Simulation summary

compound & symmetry & functional & optical absorption per unit volume of a small spherical particle in water between 400 and 700 nm [μm²/μm³] & optical absorption per unit volume of a small spherical particle in water between 700 and 1350 nm [μm²/μm³] \\
\hline
Sr2Pt3 & Cmce & r²SCAN & 15 & 5.3 \\
RhIrCu & P4/nmm, No. 129 & r²SCAN & 8.9 & 2.0 \\
Zr6CON & P42nm & r²SCAN & 16 & 7.3 \\
HfMnRh$_{2}$ & P4/mmm, No. 123 & r²SCAN & 11 & 3.8 \\